Simulation summary

cubic germanium telluride, P = 4 GPa by r²SCAN+SOC -> theoretical Eg 0.00 eV; vs measured: GeTe (R3m) at ambient pressure: optical gap = 0.8 eV (crystalline, approximate absorption edge, probably Burstein-shifted above the true gap)
ordered Al₀.₈Ga₀.₂As (I4̄) by GFN1-xTB (tight binding) -> K0 64 GPa
TlRb₂Br₃ (Immm), fixed K₂TlBr₃ cell by HSE06+BSE -> Eb^exc of the direct-exciton ground state 0.893 eV, lowest bright exciton energy 3.600 eV, refractive index at 589 nm including excitonic effects 2.152
LuSe₅ (Cmcm) by rev-vdW-DF2 -> N(E) within ~0.4 eV of EF 0.514 states/eV per atom
VCoPb₂O₆ (Fm3̄m), fixed Pb₂CoNbO₆ cell by GGA-PBEsol (remark: doubtful: the cells may be in different spin or electronic states, so their differences needn't come from the stated change) -> theoretical Eg 0.00 eV
Rb₂TeBr₂Cl₂I₂ (C2/m), -3% [010] uniaxial strain by HSE -> distance from iodine to the furthest atom in its first coordination sphere 2.924 Å, avg. transverse strain εT 1.237 %
NbSrPSe₂ (P4/mmm) by LAK -> volume per atom 26.1 A^3/atom
In2ZnN (Cmcm), +3% uniaxial strain along [100] by MACE-MPA-0 (machine-learned potential) -> volume per atom 17.7 A^3/atom
dimagnesium carbide (Mg₂C) (Fm3̄m) by HSE -> volume per atom 13.2 A^3/atom
Ti₃C₂Si MAX phase, [112̄0]–[0001] shear strain: +1.5% by r²SCAN -> N(E) within ~0.4 eV of EF 0.300 states/eV per atom, strain energy 1.304 meV atom⁻¹, τ_shear 2.354 GPa
CuZnO2 (P3m1), +2% uniaxial strain along [1-100], other dimensions held by GGA-PBEsol (remark: doubtful) -> uniaxial stress σ (positive in tension) 3.898 GPa
Al₂In₆O (Fm3̄m) by r²SCAN -> volume per atom 22.6 A^3/atom
C₂₃H₁₁F₅O₂S₂ (P1̄), P = 2 GPa by HSE06+D3(BJ) (remark: doubtful: the cell isn't fully relaxed) -> theoretical direct band gap 2.295 eV
Pd₂Ni₂Fe₇Mn₃ (P4mm) by r²SCAN -> N(E) within ~0.4 eV of EF 0.525 states/eV per atom, spin polarization near the Fermi level -10.68 %, largest atomic spin magnetic moment 3.172 μ_B
CuPd₇ (Fm3̄m) by BEEF-vdW -> Voigt-Reuss-Hill Poisson ratio ν_VRH 0.367, polycrystalline longitudinal elastic wave velocity vl 4.250 km/s, isotropic aggregate VS 1.945 km/s, ΘD (elastic) 262.4 K
C4H8N2O3 (P21), at 3 GPa by rVV10 (remark: doubtful) -> harmonic mean of the directional hole effective masses 2.310 m₀
ordered InP₀.₂₅As₀.₇₅ (Amm2) by GGA-PBEsol -> K0 58 GPa
Ag2Cu7 (P-31m) by r²SCAN -> volume per atom 12.9 A^3/atom
Ba2MgAgAl4 (C2/m), +1.6% uniaxial strain along [010] by HSE -> theoretical Eg 0.00 eV
Ba2PbTe3 (P-3m1), -2% biaxial strain in the (0001) plane by PBE0-1/3 -> theoretical Eg 3.45 eV
Hf₂Ba₃O₇ (I4/mmm) by GGA-PBEsol -> average electron effective mass 0.49 m₀
Hg₂CsP (I4₁/amd) by GGA-PBEsol -> N(E) within ~0.2 eV of EF 0.693 states/eV per atom
SnCo₂Ti (P4/mmm), +1% biaxial strain parallel to (001) by HSE (remark: doubtful) -> magnetic moment 0.51 μB/atom; vs measured: unstrained SnCo2Ti (Fm-3m): saturation moment per atom = 0.482 μB (at 4.2 or 5 K)
Ag₃GeS₄ (Pmn2₁), +2% [001] uniaxial strain by r²SCAN -> a 7.749 Å, b lattice parameter 6.795 Å, unit cell dimension c 6.787 Å, theoretical density 4.874 g/cm3, ⟨dNN⟩ 2.333 Å, shortest Ge nearest-neighbour distance 2.230 Å
ordered MnCl₀.₅I₂.₅ (Amm2) by optPBE-vdW -> magnetic moment 1.00 μB/atom
SnPSe (Pnna) by B1WC -> theoretical Eg 2.03 eV
ordered Mg₀.₁₂₅Cd₀.₁₂₅Hg₀.₅Zn₀.₂₅Te (Cm) by HSE -> theoretical direct band gap 0.739 eV
Ta₃GeN (Cmcm) by PET-OMat-S (machine-learned potential) -> enthalpy of formation -0.64 eV/atom
ordered Hf₁.₅Zr₂.₅C₂SO (Pm) by GGA-PBEsol -> a 5.759 Å, b lattice parameter 3.317 Å, unit cell dimension c 11.50 Å, theoretical density 8.708 g/cm3, ⟨dNN⟩ 2.319 Å, lattice parameter β (conventional cell) 99.71 deg
Ta2Si3 (C2/m) by BEEF-vdW (remark: doubtful: it includes the strain energy of another functional's geometry) -> enthalpy of formation -0.28 eV/atom
Ag₂RhSrF₈ (I4̄m2), P = 8 GPa by HSE -> largest atomic spin magnetic moment 1.100 μ_B
HfO₃ (Cmcm) by TPSS (remark: doubtful) -> harmonic mean of the directional hole effective masses 3.308 m₀